Computed values

MGGAC run on AuCu2S4Sb [I-42m], uniaxially strained by -2% along [001] finished: density of states within about 0.2 eV of the Fermi energy = 0.032 states/eV per atom
rev-vdW-DF2 run on Ag2La2O5 [C2/m], at 4 gigapascals finished: density of states within about 0.2 eV of the Fermi energy = 0.278 states/eV per atom
AM05 run on Co3Pt2Rh [P2/m] finished: density of states within about 0.2 eV of the Fermi energy = 1.320 states/eV per atom, spin polarisation near the Fermi level = -39.73 %, largest atomic spin magnetic moment = 1.802 Bohr magnetons
r2SCAN+SOC run on YIrP [P-62m] finished: density of states within about 0.2 eV of the Fermi energy = 0.396 states/eV per atom
TM run on CdO [Fm-3m], +0.8% (001) biaxial strain finished: density of states within about 0.2 eV of the Fermi energy = 0.222 states/eV per atom, ⟨v_F⟩ = 2.138 10⁵ m/s, E_strained − E_unstrained = 1.118 meV per atom, ⟨σ_∥⟩ (tension positive) = 1.822 GPa
rev-vdW-DF2 run on 3R-Se2Ta, at 4 gigapascals finished: density of states within about 0.2 eV of the Fermi energy = 0.790 states/eV per atom, ⟨v_F⟩ = 2.853 10⁵ m/s
BLYP run on CuMg4Pt [I422] (remark: doubtful) finished: density of states within about 0.2 eV of the Fermi energy = 0.457 states/eV per atom
TM run on delafossite CoO2Pd finished: density of states within about 0.2 eV of the Fermi energy = 0.152 states/eV per atom, ⟨v_F⟩ = 5.537 10⁵ m/s
DFT (LDA) run on Fe2GeSn [P4/mmm] finished: density of states within about 0.2 eV of the Fermi energy = 0.623 states/eV per atom, polycrystalline shear modulus in the Voigt-Reuss-Hill approximation = 58.24 GPa, modulus of elasticity (Hill average) = 158.9 GPa, elastic stiffness constant C11 = 269.2 GPa, elastic stiffness constant C12 = 182.2 GPa, elastic stiffness constant C13 = 134.0 GPa
DFT-r2SCAN run on W2Ta3 [C2/m], on the lattice of Nb2Ta3 finished: density of states within about 0.2 eV of the Fermi energy = 0.885 states/eV per atom
DFT-PBEsol run on Mo3N4W [P-6m2], uniaxially strained by +0.8% along [11-20] finished: density of states within about 0.2 eV of the Fermi energy = 0.523 states/eV per atom, E_strained − E_unstrained = 1.091 meV per atom, uniaxial stress (+ tensile, − compressive) = 4.324 GPa
DFT-PBEsol run on B6V2W [P6/mmm] finished: density of states within about 0.2 eV of the Fermi energy = 0.428 states/eV per atom, polycrystalline shear modulus in the Voigt-Reuss-Hill approximation = 217.8 GPa, modulus of elasticity (Hill average) = 531.1 GPa, elastic stiffness constant C11 = 663.0 GPa, elastic stiffness constant C12 = 147.9 GPa, elastic stiffness constant C13 = 185.3 GPa
HSE12+SOC run on C4Ti3Zr [P-6m2], cell parameters taken from Hf3ZrC4 finished: density of states within about 0.2 eV of the Fermi energy = 0.192 states/eV per atom
DFT-HSE06 run on MoNbNiTa [F-43m], cell parameters taken from TaNbMoRh finished: density of states within about 0.2 eV of the Fermi energy = 0.317 states/eV per atom, spin polarisation near the Fermi level = 0.93 %, largest atomic spin magnetic moment = 1.172 Bohr magnetons
DFT (LDA) run on AuCd-type MoPt finished: density of states within about 0.2 eV of the Fermi energy = 0.737 states/eV per atom, ⟨v_F⟩ = 3.695 10⁵ m/s
optB88-vdW run on CaSr3Zn2 [P4mm], cell parameters taken from BaSr3Zn2 finished: density of states within about 0.2 eV of the Fermi energy = 0.873 states/eV per atom